CB electrons in AgZn2AlS4 in I-42m, tetragonal was studied in HSE06 + spin-orbit coupling, where its Seebeck coefficient at 600 K (doping 1e+18 per cm³) equals -391 μV/K, its Seebeck coefficient at 600 K (doping 1e+19 per cm³) equals -202 μV/K and its Seebeck coefficient at 600 K (doping 1e+20 per cm³) equals -65 μV/K. CB electrons in tetragonal cadmium diphosphide was studied in r2SCAN + spin-orbit coupling, where its Seebeck coefficient at 600 K (doping 1e+18 per cm³) equals -604 μV/K, its Seebeck coefficient at 600 K (doping 1e+19 per cm³) equals -407 μV/K, its Seebeck coefficient at 600 K (doping 1e+20 per cm³) equals -214 μV/K and its Seebeck coefficient at 600 K (doping 1e+21 per cm³) equals -81 μV/K. MnTa3(PO4)6 in P1, triclinic was studied in HSE06 hybrid DFT, where its electronic permittivity equals 2.99, its refractive index equals 1.73, its birefringence equals 0.041, its reflectance below the gap equals 0.071 and its electronic polarisability equals 45.3 Å³ per formula unit. FeSbTe in P21/c, monoclinic was studied in r2SCAN meta-GGA, where its rms displacement along one axis at 0 K (Fe) equals 0.039 Å, its rms displacement along one axis at 0 K (Sb) equals 0.035 Å and its rms displacement along one axis at 0 K (Te) equals 0.033 Å.